First-principles data

* an isolated pair of neutral Na and Hf atoms, lowest electronic state found, relative to the separate atoms: scalar-relativistic CCSD(T) (remark: not checked against measurements; lacks spin-orbit coupling, which matters here; less sure, as one determinant describes the pair poorly) interaction energy ΔE<sub>int</sub> at 2.4 Å 0.765 eV, interaction energy ΔE<sub>int</sub> at 2.6 Å 0.205 eV
* isolated neutral N–K diatomic system, lowest potential curve found, separated-atom asymptote set to zero: scalar-relativistic ωB97M-V (remark: not checked against measurements) interaction energy ΔE<sub>int</sub> at 0.1 Å 9893.2 eV, interaction energy ΔE<sub>int</sub> at 0.125 Å 6955.8 eV, interaction energy ΔE<sub>int</sub> at 0.15 Å 5144.4 eV, interaction energy ΔE<sub>int</sub> at 0.2 Å 3064.3 eV, interaction energy ΔE<sub>int</sub> at 0.25 Å 1941.2 eV, interaction energy ΔE<sub>int</sub> at 0.3 Å 1288.4 eV
* isolated neutral Y–Bi diatomic system, lowest potential curve found, separated-atom asymptote set to zero: scalar-relativistic LDA (remark: not checked against measurements) interaction energy ΔE<sub>int</sub> at 0.8 Å 741.1 eV, interaction energy ΔE<sub>int</sub> at 0.9 Å 458.9 eV, interaction energy ΔE<sub>int</sub> at 1 Å 293.6 eV
* isolated neutral La–La atom pair, lowest potential curve found, separated-atom asymptote set to zero: scalar-relativistic Hartree-Fock (remark: not checked against measurements) interaction energy ΔE<sub>int</sub> at 0.35 Å 11151.0 eV, interaction energy ΔE<sub>int</sub> at 0.4 Å 7678.8 eV, interaction energy ΔE<sub>int</sub> at 0.45 Å 5455.6 eV, interaction energy ΔE<sub>int</sub> at 0.5 Å 3854.0 eV, interaction energy ΔE<sub>int</sub> at 0.6 Å 2115.7 eV, interaction energy ΔE<sub>int</sub> at 0.7 Å 1285.5 eV